Calculated properties

CH$_{3}$OH* dissociation to CH$_{2}$OH* and H* on Ru(0001) with 1.9 preadsorbed methylcyclopentadienyl groups per nm², slab area 1.59 × 10⁻¹⁴ cm² per cell by rev-vdW-DF2 (remark: this method missed its lab check on clean surfaces' barriers; any barrier to entering the layer is left out) → energy of the activated complex relative to the reactant in the gas phase 0.05 eV
a free-standing (101) film of 4 cation layers cut from anatase (I41/amd) TiO2, 2×1 cell, with 1 × (O replaced by 2 Cl) on each face per 39 Å² cell by PBEsol on r2SCAN+rVV10 geometries (remark: not checked against measurements; these methods wrongly put other TiO2 phases below rutile) → relative energy with respect to bulk rutile (P42/mnm) and isolated HCl and H$_{2}$O molecules at 0 K 18.4 meV per cation, bulk transformation energy from rutile (P42/mnm) to the polymorph from which the slab was cut -63.4 meV per cation
a-SiO$_{2}$, 2.1 –OSiMe3 + 2.1 –OH per nm², one impact of a neutral 50 eV Ar atom, perpendicular incidence, path 1.65 Å from H lying 1.5 Å above the top and 0.92 Å from O lying 1.2 Å below the top, slab temperature 0 K, at the time of largest force on the projectile by PBEsol on r2SCAN geometries (remark: not checked against measurements; one trajectory, not a mean; a learned potential made the glass) → potential energy relative to the slab at rest and the projectile at infinity 11.07 eV
hydroxylated wurtzite ZnO(0001), with 5.6 bridging OH per nm², N atom (in C9H17N2Zr; bonded to 2 C and Zr, and to Zn of the surface; one of 2 alike) of the adsorbed product of the step O-H* + ZrCp(NMe2)3 → O-Zr(C5H5)(NMe2)2* + HNMe2, coverage 0.92 per nm² by r2SCAN+rVV10 (remark: the slab has an unscreened polarization field; the product may have lower forms) → d(N–C) 1.47 Å, d(N–Zr) 2.46 Å, d(N–Zn_surf) 2.06 Å, height h above the top non-H atom of the adsorbate-free slab 0.9 Å
gas-phase dissociative ionization e⁻ + GeMe3(NHMe) → GeMe2(NHMe)⁺ + CH3 + 2 e⁻ by CCSD(T)//ωB97X-D3(BJ) (remark: not checked against measurements) → thermochemical threshold at 0 K 9.12 eV
reaction Hacac* → acac* + H* on Al/Cu-terminated η2-CuAl(001) (axes b < c < a), Hacac: acetylacetone (enol), acac: acetylacetonate by harmonic transition-state theory on r2SCAN+rVV10//rev-vdW-DF2 (remark: the same calculation in rev-vdW-DF2 missed its lab check on barriers; the surface itself rearranges) → log10(k$_{1}$/s⁻¹), forward step, T = 200 °C 5.2, log10(k$_{1}$/s⁻¹), forward step, T = 300 °C 6.6, log10(k$_{1}$/s⁻¹), forward step, T = 400 °C 7.6, log₁₀(k_−1/s⁻¹), reverse step, per site with θ = 1 for each reacting adsorbate, T = 300 °C 1.8, log10 of the reactive sticking probability at 300 °C 0.0
SiMe3Cl adsorbed on hydroxylated monoclinic ZrO2(-111), with 2.3 terminal OH, 2.3 bridging OH and 2.3 H2O per nm², coverage 0.75 per nm², reacted: split into SiC3H9 (on O) and Cl (on Zr), 1 Si-Cl bond opened by RPBE-D3//r2SCAN+rVV10 (remark: not checked against measurements; other products may be lower) → reaction energy for chemisorption from the gas, with reaction at the surface (negative = exothermic) -1.18 eV
vacuum-separated Hf$_{0.5}$Zr$_{0.5}$O$_{2}$ (011) slab containing 12 cation planes and constructed from the non-centrosymmetric orthorhombic structure (space group Pca2_1), [001] polar axis, Hf and Zr on alternating atomic planes, pristine surfaces by r2SCAN+rVV10 (remark: not checked against measurements; it may have no barrier to the lower form; only metastable) → vertical distance from cation layer 1 to cation layer 2, counted from the surface with positive bound charge 1.764 Å, vertical distance from cation layer 2 to cation layer 3, counted from the surface with positive bound charge 1.728 Å, vertical distance from cation layer 3 to cation layer 4, counted from the surface with positive bound charge 1.812 Å, vertical distance from cation layer 4 to cation layer 5, counted from the surface with positive bound charge 1.800 Å, vertical distance from cation layer 5 to cation layer 6, counted from the surface with positive bound charge 1.810 Å, vertical distance from cation layer 6 to cation layer 7, counted from the surface with positive bound charge 1.783 Å
amorphous-phase Ga$_{2}$O$_{3}$, O atom (bonded to 3 Ga; 3.42 Å from the defect) at interstitial H (charge +1; as a hydroxyl; nearest metals Ga at 2.4 Å, Ga at 2.7 Å, Ga at 3.1 Å, Ga at 3.3 Å and Ga at 3.3 Å) by r²SCAN (remark: not checked against measurements; a learned potential made the glass; without the cell's charged background, about 0.2 eV higher per unit of positive charge; with the core hole its sign may differ) → ΔE$_{B}$(O 1s, initial state) with respect to the pristine-film O average 0.40 eV, O 1s binding energy shift without final-state effects, relative to the same atom in the absence of the defect 0.04 eV
clean GaP(110), reaction Zn(CH3)2(g) → ZnCH3* + CH3* (dissociative adsorption; ZnCH3 goes to the P atom and CH3 to the Ga atom) at two bonded surface atoms (bare Ga and bare P), 1.25 nm² cell by RPBE//r2SCAN+rVV10 (remark: not checked against measurements) → reaction energy referenced to the separated reactants, for the most favorable site found -0.51 eV
vitreous Zn$_{2}$SiO$_{4}$, reaction Si-O + CH3OH → Si-OCH3 + H-O of one molecule with one Si-O bond, at a representative 1.65 Å Si–O bond, with the attacked Si coordinated by 4 O, and the leaving O by 1 Si and 2 Zn at 90° and 161° to that bond by transition-state theory on r2SCAN+rVV10 (remark: not checked against measurements; a learned potential made the glass; other bonds change too; the search is unsure in glasses with a metal; the attacked bond doesn't fully break; includes a lasting rearrangement of the glass; no tunnelling or back reaction) → log10 of the reaction rate per bond in s⁻¹ at 400 °C, in equilibrium with the gas at 1 bar -16.1, log10 of the reaction rate per bond in s⁻¹ at 900 °C, in equilibrium with the gas at 1 bar -8.0
amorphous In-Ga oxide (In:Ga = 1:2), O atom (bonded to 1 In and 2 Ga; 3.62 Å from the defect) at interstitial H (charge -1; as H on metal; nearest metals Ga at 1.8 Å, In at 2.0 Å, In at 2.1 Å, Ga at 3.0 Å and Ga at 3.6 Å) by HSE06 on r2SCAN geometries (remark: such values missed their lab check; a learned potential made the glass; usually not the lowest form at this charge) → ¹⁷O C_Q 5.33 MHz